{"compound": "CrF3 (chromic fluoride)", "space_group": "No. 74", "method": "a study of an altermagnet's splitting in HSE06 (with r2SCAN+U's k-mesh correction)", "remark": "from a coarse k-mesh", "HSE06 mean altermagnetic band splitting [eV]": 0.014}
{"compound": "K2Cu(CO3)2", "space_group": "No. 43", "method": "a test of r2SCAN+rVV10's magnetic order (no splitting calculated)", "remark": "not an altermagnet", "HSE06 mean altermagnetic band splitting [eV]": 0.000}
{"compound": "VO (vanadium(II) oxide)", "space_group": "No. 59", "method": "a test of r2SCAN+U's magnetic order (no splitting calculated)", "remark": "not an altermagnet", "HSE06 mean altermagnetic band splitting [eV]": 0.000}
{"compound": "Cu3VO6", "space_group": "Cmc21", "method": "a test of r2SCAN+U's magnetic order (no splitting calculated)", "remark": "not an altermagnet", "HSE06 mean altermagnetic band splitting [eV]": 0.000}
{"compound": "Ba2CeMnO5", "space_group": "No. 14", "method": "HSE06", "HSE06 mean altermagnetic band splitting [eV]": 0.004}
{"compound": "CuZnP2O7", "space_group": "No. 5", "method": "a test of r2SCAN+U's magnetic order (no splitting calculated)", "remark": "not an altermagnet", "HSE06 mean altermagnetic band splitting [eV]": 0.000}
{"compound": "GdBiO3", "space_group": "No. 148", "method": "a test of r2SCAN's magnetic order (no splitting calculated)", "remark": "not an altermagnet", "HSE06 mean altermagnetic band splitting [eV]": 0.000}
{"compound": "Sr2CuTeO6 (strontium copper tellurate)", "space_group": "No. 87", "method": "a test of r2SCAN's magnetic order (no splitting calculated)", "remark": "not an altermagnet", "HSE06 mean altermagnetic band splitting [eV]": 0.000}
{"compound": "K2Ni3F8", "space_group": "C2/m", "method": "a test of r2SCAN+U's magnetic order (no splitting calculated)", "remark": "not an altermagnet", "HSE06 mean altermagnetic band splitting [eV]": 0.000}
{"compound": "CuC2N2H10Cl4", "space_group": "P21/c", "method": "a test of r2SCAN+rVV10's magnetic order (no splitting calculated)", "remark": "not an altermagnet", "HSE06 mean altermagnetic band splitting [eV]": 0.000}
{"compound": "Cr2F5 (dichromium pentafluoride)", "space_group": "No. 15", "method": "a test of r2SCAN+U's magnetic order (no splitting calculated)", "remark": "not an altermagnet", "HSE06 mean altermagnetic band splitting [eV]": 0.000}
{"compound": "Mg2VF6", "space_group": "P42/mnm", "method": "a test of r2SCAN+U's magnetic order (no splitting calculated)", "remark": "not an altermagnet", "HSE06 mean altermagnetic band splitting [eV]": 0.000}